Computed values

[PBE+SOC] GaSb-I, (001) biaxial strain, ε = -1%: calculated band gap = 0.00 eV; vs expt.: unstrained GaSb (F-43m): band gap 0.67 eV (298 K)